Simulation summary

Compound; Symmetry; System; Theory; Remark; Result
(010)-oriented monoclinic MgZnGa surface; No. 12; 8.5 Å film; DFT (LDA); -; work function 4.47 eV
tetragonal Ca₃Pd₂Ag; No. 123; V_Pd⁰ defect, 24-atom cell; DFT-PBEsol; -; density of states within about 0.4 eV of the Fermi level 0.442 states/eV per atom
trigonal Bi₃SbSi₆S₁₈; No. 143; -; DFT-r2SCAN; -; formation energy -0.52 eV/atom
ZnInAsTe; R3m; (11-20) surface, 6.4 Å film; DFT-r2SCAN; -; ionization potential 5.28 eV
orthorhombic CoNi₃Cu₂Al₆; No. 38; Ga_Al defect (next to 6 Al, 2 Cu and 6 Ni), 1 in 12; r2SCAN+rVV10+SOC; -; density of states within about 0.4 eV of the Fermi level 0.376 states/eV per atom
AgZn4; C2/m; (001) surface, 11.0 Å film; r2SCAN+SOC; doubtful: it includes the strain energy of another functional's geometry; surface energy 0.93 J/m2
purple gold (AuAl₂); -; Na_Al defect, 3.12% Na; DFT-HSE06; doubtful; density of states within about 0.4 eV of the Fermi level 0.309 states/eV per atom
orthorhombic Hg₄ZnSe₂Te₃; No. 44; Seᵢ⁰ defect, 30-atom cell; DFT-PBEsol; -; largest shift of a host atom 1.304 Å
monoclinic Mg₂Zn₂STe₃; No. 6; V_Zn⁰ defect (site 2 of 2), 32-atom cell; DFT-PBEsol; doubtful: the moment doesn't fit the electron count, so bands are partly filled on this k-mesh; "net spin moment of the cell 0.999 μB; largest spin moment on one atom 0.136 μB"
(100)-oriented tetragonal SrMgAgSn₂ surface; No. 119; 9.2 Å film; BEEF-vdW; doubtful; density of states within about 0.2 eV of the Fermi level 0.357 states/eV per atom
(001)-oriented monoclinic CaZnAs surface; No. 12; 12.7 Å film; DFT-PBEsol; -; electron affinity 2.69 eV
monoclinic Sb₂TaVO₈; No. 8; -; MACE-MPA-0 (machine-learned potential); -; highest zone-centre vibration of the computed cell 893.1 cm⁻¹
rhombohedral Mg₃Cd₅S₈; No. 160; V_Mg⁰ defect (site 2 of 3), 48-atom cell; TASK; -; "net spin moment of the cell 1.999 μB; largest spin moment on one atom 0.299 μB"
BiNbO4; P-1; Pt substituting for Bi (7-fold site), 25% Pt; DD-RSH-CAM; -; "calculated gap between filled and empty levels 2.569 eV; net spin moment of the cell 1 μB; largest spin moment on one atom 0.524 μB"
tetragonal IrIn₅; No. 140; -; PET-OMat-S (machine-learned potential); -; lowest optical phonon at the zone centre (negative if imaginary) 49.08 cm⁻¹
trigonal CaMnF₆; No. 149; La_Ca defect, 1 in 6; r2SCAN+rVV10; -; "net spin moment of the cell 19 μB; largest spin moment on one atom 2.723 μB"